Calculations on K3Cl2Br (space group I4/mmm) with PET-OMAD-S (machine-learned potential) yield a bulk elastic modulus of 17 GPa.
Calculations on NiIn3 (space group Immm) with DFT-LDA (remark: doubtful) yield an average Fermi velocity of 8.622 10⁵ m/s.
With MACE-MPA-0 (machine-learned potential), we obtain for Nb2IrNiSi2 (space group R-3m) a lowest Γ-point phonon frequency excluding acoustic modes (imaginary reported as negative) of 83.65 cm-1.
Calculations on MgSiNSb (space group P3m1) (+2% [0001] uniaxial strain, lateral dimensions fixed) with RPBE yield a lowest Γ-point phonon frequency excluding acoustic modes (imaginary reported as negative) of 116.5 cm-1.
With DFT (PBEsol), we obtain for AgAu2Sn (space group F-43m) a calculated density of 13.93 g/cc, an average nearest-neighbour interatomic distance of 2.885 Å, an a-axis length of 6.664 Å and an average Au-site bond length (8 nearest neighbors) of 2.885 Å.
With DFT (PBE), we obtain for Pd4GeHf (space group P-6m2) a DOS near EF (about ±0.2 eV) of 0.584 states/eV per atom.
With CHGNet 0.3.0 (machine-learned potential), we obtain for delta-WN (space group P-6m2) ((11-20) in-plane biaxial strain of -1%) (remark: without LO-TO splitting) a top zone-centre optical mode of 318 cm-1.
With r²SCAN+rVV10, we obtain for cubic perovskite PbZrO3 (relaxed from Pmmm) a ΔE (vs. I4/m phase) of -23.45 meV/atom.
Calculations on Ge3SiO8 (space group C2) ((001) biaxial strain, ε∥ = +2%, ε⊥ = 0) with DFT (PBEsol) yield a directional harmonic mean hole mass ⟨1/mh*⟩⁻¹ of 2.828 m_e, a strain energy Es of 1.274 meV/atom and an average in-plane normal stress (+ tensile, − compressive) of 0.922 GPa.
With WC, we obtain for Sc6FeSb2 (space group P-62m) a DOS near EF (about ±0.2 eV) of 0.954 states/eV per atom.
With DFT (PBEsol), we obtain for Mo2Rh3 (space group P-3m1) (pressure: 10 GPa) an a-axis length of 2.684 Å, a cell length c of 22.22 Å, a calculated density of 11.99 g/cc, an average nearest-neighbour interatomic distance of 2.641 Å, a minimum first-shell distance around Mo of 2.624 Å and a maximum distance from Mo to its first-shell neighbors of 2.869 Å.
With DFT (PBE), we obtain for Fe14CoNi (space group Cmmm) ((001) in-plane biaxial strain of -1%) a DOS near EF (about ±0.4 eV) of 0.864 states/eV per atom, a spin polarization P close to the Fermi level of -4.67 %, a maximum site-projected spin moment of 2.524 Bohr magnetons, a strain energy Es of 2.782 meV/atom and an average in-plane normal stress (+ tensile, − compressive) of -3.502 GPa.
With DFT (PBEsol), we obtain for PtNi2Sn (space group Fm-3m) a calculated density of 13.07 g/cc, an average nearest-neighbour interatomic distance of 2.610 Å, an a-axis length of 6.028 Å and an average Pt-site bond length (8 nearest neighbors) of 2.610 Å.
With DFT (PBEsol), we obtain for AgInO (space group P4/mmm) (at 2.5 GPa) a calculated density of 8.048 g/cc and an average nearest-neighbour interatomic distance of 2.273 Å.
Calculations on Ti2Ni2Cu2Al9 (space group P3m1) with DFT (PBEsol) yield a second-order elastic constant C33 of 218.9 GPa, a second-order elastic constant C44 of 65.48 GPa, a Hill-averaged Poisson ratio of 0.264, a speed of sound (longitudinal, polycrystalline) of 6.851 km s⁻¹, a polycrystalline shear wave velocity of 3.882 km s⁻¹ and a Debye temperature ΘD from the average sound velocity of 517.9 K.
With DFT (PBE), we obtain for ZrTi2Ni9 (space group R-3m) a net magnetic moment μ of 0.00 μB per atom.